First-principles data

Task: estimate the DFT (LDA) result for monoclinic (P21/c) HfO2 (clamped to the polar phase's (101) plane at 0% biaxial strain, in its own lowest orientation) (remark: not checked against measurements; the monoclinic phase is strongly distorted).
Answer: energy relative to the polar Pca21 film 97.2 meV per formula unit

Q: What does DFT (LDA) give for Gd-doped m-Hf$_{0.5}$Zr$_{0.5}$O$_{2}$ (P21/c), 6.25 cat% Gd, with 1.56% compensating O vacancies (Hf$_{15}$Zr$_{15}$Gd$_{2}$O$_{63}$ SQS supercell, one configuration, matched to the polar phase's (111) plane at +3% biaxial strain, own lowest-energy orientation) (remark: not checked against measurements)?
A: The energy relative to the polar Pca21 film is -36.5 meV per formula unit.